First-principles data

GaAl2N3 [Cm], N_Ga center, site 2a at 0 0 0 by r²SCAN with HSE06 band edges → zero phonon line (electron capture at charge +1) 2.37 eV, relaxation energy (electron capture at charge +1) 0.76 eV, mean phonon energy (electron capture at charge +1) 69 meV, lower bound on the Huang Rhys factor (electron capture at charge +1) 11.0, classical barrier to nonradiative capture (electron capture at charge +1) 0.85 eV, emission peak if radiative (electron capture at charge +1) 1.61 eV
Ba2TiNbO6 [Fm-3m] by r²SCAN+U → site moments (Ti) 0.24 μB, site moments (Nb) 0.12 μB